| compound | space group | case | functional | remark | result | expt. |
|---|---|---|---|---|---|---|
| ruthenium nitride (RuN₂) | Pnnm | (001) facet, 5.3 Å thin film | WC | - | specific surface energy 1.86 J/m2 | - |
| intermetallic BaIr₂In₅(100) | Immm | 10.9 Å thin film | r²SCAN | - | density of states N(E) averaged over approximately EF ± 0.2 eV 0.526 states/eV per atom | - |
| tin chromium selenide (Sn₂Cr₃Se₈) | C2/m | - | HSEsol | - | largest single-site spin moment (m_max) 3.424 μ_B | - |
| Cd5HgS6 | P2 | N substituting for S (next to 4 Cd), 1 in 12 | HSE06 | doubtful: it includes the strain energy of another functional's geometry | substitutional energy 4.72 eV | - |
| hafnium vanadium phosphide (HfV₆P₄) | P-6m2 | neutral Hf-on-vanadium antisite defect (4-fold site), 33-atom host supercell | HSE06 | - | density of states N(E) averaged over approximately EF ± 0.4 eV 0.563 states/eV per atom | - |
| indium selenide (In₃Se₄) | R-3m | free-standing 2D crystal, layer count 2 | HSE06+D3(BJ) | - | calculated energy band gap 0.00 eV | In3Se4 (phase not stated): optical gap 0.55 eV (approximate, self-doped n-type) |
| zirconium zinc nitride (Zr₃Zn₃N) | Fd-3m | - | HSE12s | - | density of states N(E) averaged over approximately EF ± 0.4 eV 0.572 states/eV per atom | - |
| intermetallic Zr₄Au₄AlGa₃ | P-43m | - | MACE-MPA-0 (machine-learned potential) | - | polycrystalline longitudinal sound velocity 4.153 km/s; transverse sound velocity vt of the polycrystalline aggregate 2.006 km/s; θD from elastic constants 243.2 K | - |
| As1 Ga1 In7 Sb7 | P1 | neutral vacancy on the In sublattice (site 5 of 7), 48-atom host supercell | BEEF-vdW | doubtful: the moment doesn't fit the electron count, so bands are partly filled on this k-mesh | calculated ε(lowest unoccupied) − ε(highest occupied) 0.000 eV | - |
| Ge3 Pt4 Si1 Ti4 | Cm | neutral vacancy on the Ti sublattice (site 1 of 4), 36-atom supercell, elemental reference states | r²SCAN | - | E_form 4.60 eV | - |
| In5Al3As8 | Cm | neutral As vacancy (site 7 of 8), 32-atom cell, from the pure elements | LDA | doubtful: it includes the strain energy of another functional's geometry | E_form 2.70 eV | - |
| cubic InAs | F-43m | C-on-As substitution, 1 in every 16 substituted | r2SCAN+rVV10 | - | calculated ε(lowest unoccupied) − ε(highest occupied) 0.000 eV | - |
| C4 O3 Zr8 | C2/m | - | PBEsol | - | density of states N(E) averaged over approximately EF ± 0.4 eV 0.344 states/eV per atom | - |
| CaMg2P2O8 | P-3 | - | PBEsol | without LO-TO splitting | maximum zone-center phonon frequency (no LO-TO splitting) 1173 cm-1 | - |
| Ge1 Ni1 Si1 Y1(001) | Cmcm | 8.0 Å thin film | PBEsol | - | workfunction 4.19 eV | - |
| intermetallic Hf₄Ru₃Ir | - | thin film exposing the (100) face, ~11 Å thick ({110} of the parent cubic lattice), outermost Ru replaced by Fe | PBEsol | - | density of states N(E) averaged over approximately EF ± 0.2 eV 0.639 states/eV per atom; spin polarisation in the vicinity of the Fermi level -22.86 %; largest single-site spin moment (m_max) 1.087 μ_B | - |